yttrium palladium copper silicide (YPd4Cu2Si) (No. 166), biaxial ε∥ = -0.75%, (0001) plane by r2SCAN+D3(BJ)-ATM+SOC -> N(E) within ~0.2 eV of EF 0.435 states/eV per atom, strain energy Es 1.211 meV per atom, ⟨σ∥⟩ (tension positive) -1.737 GPa
silver(I) perrhenate (AgReO4) (No. 110) by HSE06 hybrid DFT (remark: doubtful: it relaxed to a cell whose proportions differ from the given one's by over 8%) -> Debye temperature from elastic constants 130.4 K
niobium cobalt nickel silicide (Nb2CoNiSi4) (No. 6) by DFT (PBEsol) -> mean atomic volume 12.9 A^3/atom
Se4SiZn2 (No. 122) by DFT (PBEsol) -> ΔHf -0.44 eV atom⁻¹
calcium aluminum selenide (Ca2Al2Se5) (No. 164) by HSE06+D3 -> incompressibility 30 GPa
HgSeSn4Te4 (No. 107), +4.5% shear deformation between [110] and [001] by HSE06 hybrid DFT -> calculated electronic band gap 0.00 eV
Cd4MnS4Se (No. 82), alternating spin-up and spin-down (110) planes by r2SCAN meta-GGA -> calculated density 4.667 g cm⁻³, avg. NN distance rNN 2.496 angstrom
YSc4Ir5 intermetallic (No. 123), biaxial ε∥ = +1.6%, (001) plane by BEEF-vdW -> mean atomic volume 17.9 A^3/atom
barium scandium oxide (Ba2Sc2O5) (No. 12), cell parameters taken from Sr2Sc2O5 by DFT-LDA (remark: doubtful) -> orientationally averaged effective hole mass (harmonic average) 1.536 mₑ
Fe3InSn2 (P6/mmm) by MACE-MPA-0 (machine-learned potential) (remark: not the ground state) -> ΔHf 0.04 eV atom⁻¹
Fe6GaTl intermetallic (No. 123) by DFT (PBEsol) -> incompressibility 180 GPa
YScAl2N4 (I-4m2) by r2SCAN meta-GGA (remark: doubtful) -> average electron effective mass 0.43 mₑ